Calculated properties

| compound | system | functional | remark | lg of the reactive collision probability at the surface at 250 °C |
|---|---|---|---|---|
| bare TiN(100) | reaction Mo(CO)6 → Mo(CO)5* + CO* at a full inhibitor layer of 1-hexyne (bound by BuCCH → C6H9* + ½ H2; 5.6 per nm²), 1.78 nm² cell, gas at 10 Pa | transition-state theory on optB88-vdW//r²SCAN+rVV10 | not checked against measurements; from a constrained structure, not a true saddle; the inhibitors move aside, over an unknown barrier; with estimated vibrations | -43.0 |